DFT results

r²SCAN+SOC gives a neutral vacancy on the Si sublattice (V_Si) (site 1 of 5) in Ge6Si5C [Pm, no. 6] (supercell size: 72 atoms) (remark: doubtful: a label or description may not fit the structure that was computed) a DOS near EF (about ±0.4 eV) of 0.113 states/eV per atom.
vdW-DF3-opt2 predicts that Hf4ZrTi3O4 [Cm, no. 8] has a DOS near EF (about ±0.4 eV) of 0.356 states/eV per atom.
HISS+SOC predicts that neutral Pb on the Te site (Pb_Te) (next to 3 Pb and 3 Sn) in Pb2CdSnTe4 [R3m, no. 160] (supercell size: 32 atoms) has a theoretical energy of the lowest unoccupied state relative to the highest occupied state of 0.159 eV.
GGA-PBEsol predicts that a neutral vacancy on the Mo sublattice (V_Mo) (site 2 of 2) in W3Mo4 [I4/mmm, no. 139] (35-atom cell, Mo-rich growth conditions) has an E_form of 3.33 eV.